Calculated properties

formula, symmetry, case, theory, remark, result
substitutional Mn_Ti at the coincidence-site interface of C54-structure TiSi2(001) with WC-structured TaN(0001) terminated by Ta, -, "solute coverage of one atom per 1.38 nm², surface unit cells matched 7:19, relative rotation 4.2°, -1.2% and -1.8% strain on TaN, a < b < c setting", DFT (r2SCAN), "not checked against measurements; an idealized interface, with no sites tried inside the TaN; the host has moments that may be an artifact; the conductor would break within itself first", free-surface segregation energy from a substitutional site in bulk TiSi2 (negative if bound) (solute on the TiSi2 fracture surface) -1.01 eV
clean alpha-Al2O3 (1-102), -, "ordered monolayer of the thiol C6H6S (R-SH → RS* + H*, R = phenyl, H* on a surface anion), 4.11 molecules/nm², 2 per cell", rev-vdW-DF2, not checked against measurements, "reaction energy per molecule (from the uncoated surface and the gas, negative if favourable) -1.58 eV; reaction energy per area (from the uncoated surface and the gas, negative if favourable) -6.5 eV/nm²"
HfN, "Fm-3m, cubic", "Fe diffusion by exchange with a vacancy, on the Hf sublattice, in a pair with one Hf vacancy", DFT (r2SCAN), -, Bader charge of Fe (at the transition state) 0.65 e; magnetic moment of Fe (at the transition state) 2.50 μB; relaxation volume (at the transition state) 1.2 Å³; shortest Fe-N distance (at the transition state) 2.04 Å
C-type Y2O3, -, "Al-vacancy pair (Al_Y–V_O), ground-state structure at each charge state q", DFT (r2SCAN), not checked against measurements, lowest principal value of the elastic dipole (positive if it expands the crystal) (charge 0) -10.3 eV; middle principal value of the elastic dipole (positive if it expands the crystal) (charge 0) -6.8 eV; highest principal value of the elastic dipole (positive if it expands the crystal) (charge 0) -5.8 eV
amorphous oxide of In and Zn in the atomic ratio 2:1, -, "O atom (bonded to 3 In and 1 Zn; 3.06 Å from the defect) at interstitial H (charge -1; as H on metal; nearest metals In at 1.8 Å, In at 1.9 Å, Zn at 2.9 Å, In at 3.0 Å and In at 3.2 Å)", DFT (r2SCAN), "not checked against measurements; a learned potential made the glass; usually not the lowest form at this charge; without the cell's charged background, about 0.2 eV higher per unit of positive charge; with the core hole its sign may differ", initial-state O 1s binding-energy shift (relative to its element's mean in the defect-free film) -0.33 eV; initial-state O 1s binding-energy shift (relative to the same atom without the defect) 0.04 eV
an O vacancy near the interface of SiO2 on Si(110), -, "5.0 Å into the amorphous SiO2 from interface 1, total charge 0, reaction: Si-Si + H2 → Si-H + H-Si", RPBE + transition-state theory with a kT/h prefactor, one path at one site in one model; not checked against measurements, log10 of the zero-point-corrected forward rate per second (at 125 °C) -12.7; log10 of the zero-point-corrected forward rate per second (at 400 °C) -2.0; log10 of the zero-point-corrected reverse rate per second (at 125 °C) -15.1; log10 of the zero-point-corrected reverse rate per second (at 400 °C) -3.4
InP, -, "O-S pair (O_P–S_P), charge +1, spin 1/2, about Cs symmetry, nucleus: In with 4 P at 2.55 to 2.58 Å, 4.39 Å from the atom with the most spin, mean of 2 alike", DD-PBE0 on HSE06 geometries, this charge is never the stable one, net spin on the atom (in its Voronoi cell) 0.012 electrons
ZrSiO4, I41/amd, "Cl migration by the interstitial mechanism, path: the lowest for long-range travel along one line, charge +1", DFT (r2SCAN), a rival form or path lies close; not checked against measurements, migration volume (positive if pressure raises the barrier) 3.6 Å³; slope of the migration barrier with tensile biaxial strain in the (001) plane -121 meV/%; slope of the migration barrier with tensile strain under uniaxial stress along [100] (minimum over orientations) -184 meV/%; slope of the migration barrier with tensile strain under uniaxial stress along [100] (maximum over orientations) 68 meV/%
OH-terminated α-cristobalite SiO2(101) (4.9 single silanols/nm²), -, "etch step (*O)2SiF2 + HCl(g) + H2O(g) → (*O)SiClF2 + *OH + H2O(g) (HCl breaking the Si-O back bond, with H2O as the proton's relay; once the site has reacted with 1 HF), cell area 1.63 nm²", HSE06-D3(BJ)//r2SCAN+rVV10, r2SCAN+rVV10 missed its lab check on barriers; a higher saddle may lie on the way; the saddle covers only a later part of the step; the saddle covers only part of the step, activation barrier (from the adsorbed state) 1.06 eV
amorphous-phase Hf2Si2O5N2, -, "reaction Si-N + HCl → Si-Cl + H-N of one molecule with one Si-N bond, one 1.7 Å bond picked for low TS energy, with 3 O and 1 N on the attacked Si and 2 Si and 2 Hf on the leaving N, whose other bonds make 88°, 121° and 142° with the reacting bond", PBE0-D3(BJ) on r2SCAN+rVV10 geometries, the same calculation in r2SCAN+rVV10 missed its lab check on reaction energies; a learned potential made the glass; the search is unsure in glasses with a metal; the attacked bond doesn't fully break, "reaction energy (from the free gas and the empty glass, negative if favourable) 0.35 eV"
"substitutional zinc (Zn_Hf) near the interface in an amorphous HfO2-on-In3GaZn2O8 stack, both layers amorphous", -, "depth 0.9 Å in a-HfO2 from interface 2, CN(O) = 8, E_F at the a-In3GaZn2O8 VBM, chemical potentials from hcp Zn and hcp Hf", HISS, one site in one model; a hybrid's energy for a metal is a doubtful reference; not checked against measurements, formation energy (charge -1) 11.90 eV; formation energy (charge -2) 13.79 eV
organosilicate glass (SiCOH) with CH3/Si = 1/3 (Si30C10O55H30 model), -, "reaction Si-O + H2S → Si-SH + H-O of one molecule with one Si-O bond, one typical bond, r = 1.6 Å, θ(Si–O–Si) = 145°, nearest neighbors of attacked Si: 4 O, of leaving O: 2 Si", transition-state theory on r2SCAN+rVV10, not checked against measurements; the glass is a bond-switching model; no tunnelling or back reaction, "log10 of the prefactor in s⁻¹ (including the zero-point term, 25 °C) 11.4; log10 of the rate constant in s⁻¹ (once the molecule is beside the bond, 400 °C) -9.7; log10 of the rate per bond in s⁻¹ (in equilibrium with the gas at 1 bar, 400 °C) -14.3; log10 of the prefactor in s⁻¹ (including the zero-point term, 400 °C) 11.1; log10 of the rate constant in s⁻¹ (once the molecule is beside the bond, 900 °C) -0.9; log10 of the rate per bond in s⁻¹ (in equilibrium with the gas at 1 bar, 900 °C) -6.2"
amorphous Si36O75H6 cell representing SiO2 with one OH per six silicon atoms, -, "reaction Si-O + CH3OH → Si-OCH3 + H-O of one molecule with one Si-O bond, one site picked for a low-lying product, d(Si–O) = 1.61 Å, ∠Si–O–Si = 141°, attacked Si bound to 4 O, leaving O to 2 Si", r2SCAN+rVV10, "barely checked against measurements; the glass is a bond-switching model; probably about 0.2 eV too low, to judge by coupled cluster on molecules", transition-state energy (relative to the free gas and the empty glass) 0.51 eV; activation barrier (from the molecule's lowest state beside the bond) 0.85 eV
4H-SiC, "P63mc, hexagonal", "S-vacancy pair (S_C–V_C), hk configuration on C sites, total magnetic moment 0 μ_B for q = +2 and 1 μ_B for q = +1", HSE06 + one-dimensional multiphonon theory, "such values missed their lab check badly, and real capture can be far faster", direct multiphonon capture cross-section at 300 K (hole capture at charge +1) 2.9e-20 cm²; direct multiphonon capture cross-section at 150 K (hole capture at charge +1) 2.1e-21 cm²; direct multiphonon capture cross-section at 450 K (hole capture at charge +1) 1.6e-19 cm²; direct multiphonon capture coefficient at 300 K (hole capture at charge +1) 2.7e-13 cm³/s; activation energy of the capture cross-section near 300 K (hole capture at charge +1) 0.10 eV
In2O3 with an amorphous structure, -, "mean spectrum of 8 random O atoms, defect-free quenched configuration #7, spectral broadening 1 eV, measured ZnO peak used as the energy calibration standard", r2SCAN with half a core hole, not checked against measurements; a learned potential made the glass, peak cross-section of the O K-edge absorption (1st of 2 peaks) 1.09 Mb; peak cross-section of the O K-edge absorption (2nd of 2 peaks) 0.89 Mb
TaN(11-20) slab, "P-62m, hexagonal", "ε-phase structure, 15.6 Å slab, relaxed in the 1×1 cell, cut between atomic planes 1.58 Å apart, with N outermost on one side and Ta on the other, on the side cut with Ta outermost, for the Ta atom 0.78 Å below the outermost atom", DFT (r2SCAN), "may depend on the slab's thickness; r2SCAN probably overstates the clean faces' magnetism; the clean faces are a reconstruction, which may need heat to form", outward displacement from the bulk site -0.22 Å; lateral displacement from the bulk site 0.15 Å; Bader charge 1.32 e; shortest Ta-N distance 2.138 Å